DFT results

Formula, Symmetry, Theory, Remark, ΔH_f [eV/atom]
SnSi6C7, Imm2, HSE06, -, -0.11
GeCSi6, Cmm2, HSE06, doubtful: it includes the strain energy of another functional's geometry, 0.29
Ba₂Ni₃O₈, "C2/m, No. 12", HSE06, -, -1.38
ordered Hg₀.₂Cd₀.₈S₀.₄Te₀.₆, "R3m, No. 160", r²SCAN-L, doubtful: it includes the strain energy of another functional's geometry, -0.50